DFT (PBEsol) predicts that ZrYNO2 (I2_12_12_1, no. 24) has an E_f of -2.87 eV per atom. MS1 predicts that ordered Sn0.5Si0.5As (I-42d, no. 122) has an E_f of 0.15 eV per atom. SevenNet-0 (machine-learned potential) gives In3IrO (R-3c) an E_f of -0.27 eV per atom. HSE06 hybrid DFT predicts that GaCuOTe (P4/nmm, no. 129) (remark: doubtful: it includes the strain energy of another functional's geometry) has an E_f of -0.60 eV per atom. DFT (PBEsol) gives ordered Ca0.2Sr0.8O (C2/m, no. 12) an E_f of -2.86 eV per atom. HSE06+D3(BJ) gives Mo2NbSnS8 (Amm2) (remark: doubtful: it includes the strain energy of another functional's geometry) an E_f of -0.67 eV per atom. DFT (PBEsol) gives SnPt2Pu2 (P4/mbm, no. 127) an E_f of -0.88 eV per atom. DFT (PBEsol) predicts that ordered Hf0.5Ti1.5MoGe2 (Amm2, no. 38) has an E_f of -0.62 eV per atom.